rhombohedral Ga$_2$MgGeO$_6$ (R3), with the lattice vectors of MgGa$_2$SnO$_6$ | r²SCAN+D3(BJ) (remark: without LO-TO splitting) | top optical phonon: 640 cm-1
cubic RuV$_2$Ti (F-43m), pressurized to 3 GPa | HISS (remark: without LO-TO splitting) | top optical phonon: 315 cm-1